* Ca2CuO3 (space group Immm): r2SCAN+U volumetric mass density 4.27 g/cc, energy above the lowest-energy combination of other phases -4 meV/atom [lab value: density 4.28 g/cm³ (single crystal, directly measured density)]
* manganese telluride (space group P4/nmm): r2SCAN+rVV10 K<sub>0</sub> 19 GPa [lab value: MnTe (P63/mmc): bulk modulus 54 GPa]
* Ni<sub>2</sub>WO<sub>5</sub> (space group P-1): r2SCAN+rVV10 volumetric mass density 7.69 g/cc, energy above the lowest-energy combination of other phases 28 meV/atom, cohesion energy 5.86 eV/atom
* TaMo2C2 (space group Pnma): r²SCAN total magnetic moment per atom 0.00 μB/atom
* Cu2Ni3S4 (space group P-43m): r2SCAN+rVV10 volumetric mass density 5.17 g/cc, energy above the lowest-energy combination of other phases 122 meV/atom, cohesion energy 4.21 eV/atom, density of states at the Fermi level 0.82 per eV per atom
* silver antimony sulfide (space group P2<sub>1</sub>/c): HSE06 computed energy gap 1.34 eV [lab value: AgSbS2 (phase not stated): band gap 1.73 eV]
* HfTiMnC (space group P4/mmm): r²SCAN maximum atomic magnetic moment μ<sub>max</sub> 2.70 μB, μ_0M_s 0.00 T, absolute value of the spin polarization at E<sub>F</sub> 0.00 %, ferromagnetic stabilization energy relative to the lowest competing magnetic order -91.5 meV per magnetic atom
* NiPd<sub>2</sub> (space group P-3m1): r²SCAN volumetric mass density 10.87 g/cc, energy above the lowest-energy combination of other phases 5 meV/atom, cohesion energy 4.30 eV/atom, density of states at the Fermi level 0.54 per eV per atom
* Ta<sub>3</sub>Fe<sub>2</sub>Si (space group Fd-3m): r²SCAN formation energy from the elements -0.31 eV/atom
* Zn<sub>4</sub>PF<sub>5</sub> (space group P31m): r2SCAN+rVV10 computed energy gap 3.03 eV
* NiGeWO6 (space group P3c1): r2SCAN+U (remark: the magnetic order is undecided) maximum atomic magnetic moment μ<sub>max</sub> 1.71 μB, μ_0M_s 0.00 T, ferromagnetic stabilization energy relative to the lowest competing magnetic order 0.0 meV per magnetic atom
* MnCu2 (space group I4/mmm): OFR2 formation energy from the elements 0.06 eV/atom
* Ba<sub>2</sub>Tc<sub>2</sub>O<sub>3</sub>(PO<sub>4</sub>)<sub>2</sub> (space group R-3m): HSE06 computed energy gap 2.93 eV
* Na<sub>3</sub>TbHfO<sub>5</sub> (space group P4/nmm): r²SCAN (remark: 4f moments left out) total magnetic moment per atom 0.00 μB/atom
* InAlO3 (space group R3c): HSE06 computed energy gap 4.22 eV
* Mn<sub>2</sub>AlGe (space group P4/mmm): r²SCAN mean atomic volume 13.8 Å^3/atom